| Compound | Symmetry | Theory | Result |
|---|---|---|---|
| AuAlSeS | P2 | SevenNet-0 (machine-learned potential) | G_VRH 24.51 GPa; VRH-averaged elastic modulus E 64.98 GPa; ω_max(Γ) of the simulation cell 355.5 cm^-1; energy of mixing ΔE_mix (reference states: AuAlS2 and AuAlSe2, both in space group P2/c) 7.519 meV per atom; Poisson's ratio (Hill) 0.326; polycrystalline longitudinal elastic wave velocity vl 3.782 km s⁻¹ |
| MgIn2Hf3Ir6 | Immm | PET-OMat-S (machine-learned potential) | G_VRH 89.29 GPa; VRH-averaged elastic modulus E 231.8 GPa; ω_max(Γ) of the simulation cell 306.7 cm^-1; energy of mixing ΔE_mix (reference states: MgHfIr2 and InHfIr2, both in space group Fm-3m) 7.444 meV per atom; Poisson's ratio (Hill) 0.298; polycrystalline longitudinal elastic wave velocity vl 4.417 km s⁻¹ |
| AgAuS | P2_1/m | SevenNet-l3i5+D3(BJ) (machine-learned potential) | G_VRH 12.31 GPa; VRH-averaged elastic modulus E 33.39 GPa; Poisson's ratio (Hill) 0.356; polycrystalline longitudinal elastic wave velocity vl 2.558 km s⁻¹; aggregate shear-wave velocity VS 1.210 km s⁻¹; Debye temperature derived from elastic moduli 144.3 K |
| MgAuSb | F-43m | DFT-PBEsol | G_VRH 28.17 GPa; VRH-averaged elastic modulus E 75.63 GPa; elastic modulus C11 104.7 GPa; elastic modulus C12 67.70 GPa; elastic modulus C44 37.33 GPa; ω_max(Γ) of the simulation cell 219.8 cm^-1 |
| W5VN6 | P-6m2 | MACE-MPA-0 (machine-learned potential) | G_VRH 197.3 GPa; VRH-averaged elastic modulus E 516.2 GPa; elastic modulus C11 754.8 GPa; elastic modulus C12 387.1 GPa; elastic modulus C13 233.6 GPa; elastic modulus C33 826.2 GPa |
| ordered Na2Se0.5S0.5 | P4/mmm | PET-OMAD-S (machine-learned potential) | G_VRH 15.15 GPa; VRH-averaged elastic modulus E 37.80 GPa; ω_max(Γ) of the simulation cell 230.5 cm^-1; energy of mixing ΔE_mix (reference states: Na2S and Na2Se, both in space group Fm-3m) 3.909 meV per atom; Poisson's ratio (Hill) 0.248; polycrystalline longitudinal elastic wave velocity vl 4.435 km s⁻¹ |
| Hf3In | Pm-3n | PET-OMAD-S (machine-learned potential) | G_VRH 38.44 GPa; VRH-averaged elastic modulus E 102.8 GPa; elastic modulus C11 196.4 GPa; elastic modulus C12 58.85 GPa; elastic modulus C44 25.51 GPa; Poisson's ratio (Hill) 0.336 |
| Ca2Y4SO7 | R3m | SevenNet-0 (machine-learned potential) | G_VRH 33.54 GPa; VRH-averaged elastic modulus E 90.48 GPa; elastic modulus C11 153.2 GPa; elastic modulus C12 81.71 GPa; elastic modulus C13 63.34 GPa; elastic modulus C33 174.4 GPa |
| Ga6PAs4Sb | Pmm2 | GFN1-xTB (tight binding) | G_VRH 28.21 GPa; VRH-averaged elastic modulus E 72.91 GPa; Poisson's ratio (Hill) 0.292; empirically estimated Vickers hardness 4.260 GPa; polycrystalline longitudinal elastic wave velocity vl 4.426 km s⁻¹; aggregate shear-wave velocity VS 2.398 km s⁻¹ |
| ordered Cd0.2Hg0.4Zn0.4O | R3m | SevenNet-0 (machine-learned potential) | G_VRH 19.26 GPa; VRH-averaged elastic modulus E 54.27 GPa; elastic modulus C11 122.6 GPa; elastic modulus C12 77.22 GPa; elastic modulus C13 82.58 GPa; elastic modulus C33 184.7 GPa |
| ordered Hf0.75Zr0.25Cl2 | R3m | PET-OMat-S+D3(BJ) (machine-learned potential) | G_VRH 23.15 GPa; VRH-averaged elastic modulus E 56.82 GPa; elastic modulus C11 148.5 GPa; elastic modulus C12 15.53 GPa; elastic modulus C13 9.29 GPa; elastic modulus C33 30.22 GPa |
| InCuHfSe3 | Cmcm | PET-OMat-S (machine-learned potential) | G_VRH 20.47 GPa; VRH-averaged elastic modulus E 51.76 GPa; Poisson's ratio (Hill) 0.265; polycrystalline longitudinal elastic wave velocity vl 3.034 km s⁻¹; aggregate shear-wave velocity VS 1.717 km s⁻¹; Debye temperature derived from elastic moduli 198.0 K |
| AgGa4AlS8 | P-42m | DFT-PBEsol | G_VRH 22.90 GPa; VRH-averaged elastic modulus E 58.30 GPa; elastic modulus C11 71.21 GPa; elastic modulus C12 46.15 GPa; elastic modulus C13 27.42 GPa |
| TiRh2Zn | P4/mmm | PET-MAD-S 1.6 (machine-learned potential) | G_VRH 71.89 GPa; VRH-averaged elastic modulus E 189.8 GPa; elastic modulus C11 250.8 GPa; elastic modulus C12 180.5 GPa; elastic modulus C13 109.8 GPa; elastic modulus C33 279.9 GPa |
| ordered Ge0.1Si0.9 | Imm2 | PET-OMAD-S (machine-learned potential) | G_VRH 49.34 GPa; VRH-averaged elastic modulus E 124.1 GPa; Poisson's ratio (Hill) 0.258; empirically estimated Vickers hardness 7.450 GPa; polycrystalline longitudinal elastic wave velocity vl 7.533 km s⁻¹; aggregate shear-wave velocity VS 4.301 km s⁻¹ |
| ordered Nb3Te0.5Se0.5 | Pm-3 | PET-OMAD-S (machine-learned potential) | G_VRH 84.52 GPa; VRH-averaged elastic modulus E 217.1 GPa; ω_max(Γ) of the simulation cell 251.5 cm^-1; energy of mixing ΔE_mix (reference states: Nb3Te and Nb3Se, both in space group Pm-3n) 14.89 meV per atom; Poisson's ratio (Hill) 0.284; polycrystalline longitudinal elastic wave velocity vl 5.534 km s⁻¹ |
| Cu2Pt3 | P-3m1 | MACE-MPA-0 (machine-learned potential) | G_VRH 19.68 GPa; VRH-averaged elastic modulus E 56.68 GPa; elastic modulus C11 196.8 GPa; elastic modulus C12 173.5 GPa; elastic modulus C13 99.12 GPa; elastic modulus C33 273.3 GPa |
| InGa4N3As2 | R3m | PET-OMAD-S (machine-learned potential) | G_VRH 36.82 GPa; VRH-averaged elastic modulus E 98.44 GPa; elastic modulus C11 143.7 GPa; elastic modulus C12 82.04 GPa; elastic modulus C13 62.27 GPa; elastic modulus C33 210.1 GPa |
| half-Heusler NbIrGe | - | PET-OMat-S (machine-learned potential) | G_VRH 71.17 GPa; VRH-averaged elastic modulus E 189.7 GPa; elastic modulus C11 263.8 GPa; elastic modulus C12 152.1 GPa; elastic modulus C44 83.70 GPa; Poisson's ratio (Hill) 0.333 |
| half-Heusler ScAuPb | - | DFT-PBEsol | G_VRH 38.31 GPa; VRH-averaged elastic modulus E 100.5 GPa; elastic modulus C11 126.1 GPa; elastic modulus C12 70.47 GPa; elastic modulus C44 47.49 GPa; Poisson's ratio (Hill) 0.312 |
| Cu3Ag | P-6m2 | PET-MAD-S 1.6 (machine-learned potential) | G_VRH 44.37 GPa; VRH-averaged elastic modulus E 118.9 GPa; elastic modulus C11 192.9 GPa; elastic modulus C12 104.5 GPa; elastic modulus C13 75.51 GPa; elastic modulus C33 213.7 GPa |
| BaAuSn2Ge | I4mm | SevenNet-l3i5 (machine-learned potential) | G_VRH 8.39 GPa; VRH-averaged elastic modulus E 23.85 GPa; elastic modulus C11 57.06 GPa; elastic modulus C12 43.13 GPa; elastic modulus C13 46.05 GPa; elastic modulus C33 67.71 GPa |
| BaGeF | R-3m | SevenNet-0 (machine-learned potential) | G_VRH 16.21 GPa; VRH-averaged elastic modulus E 44.09 GPa; elastic modulus C11 79.65 GPa; elastic modulus C12 49.13 GPa; elastic modulus C13 35.38 GPa; elastic modulus C33 75.68 GPa |
| HfAuGa | F-43m | PET-OMat-S (machine-learned potential) | G_VRH 49.35 GPa; VRH-averaged elastic modulus E 130.6 GPa; elastic modulus C11 169.9 GPa; elastic modulus C12 100.3 GPa; elastic modulus C44 62.36 GPa; Poisson's ratio (Hill) 0.324 |